Task: estimate the PET-OMat-S (machine-learned potential) result for NbIrCo₂ [No. 123].
Answer: formation energy from the elements -0.3 eV per atom

Task: estimate the PET-OMat-S (machine-learned potential) result for SrCaGe [F-43m].
Answer: formation energy from the elements -0.6 eV per atom

Q: What does MS0 give for ordered PbCdSe₀.₅Te₁.₅ [No. 6]?
A: The formation energy from the elements is -0.4 eV per atom.

Task: estimate the r2SCAN result for NiAg7 [Fm-3m].
Answer: formation energy from the elements 0.1 eV per atom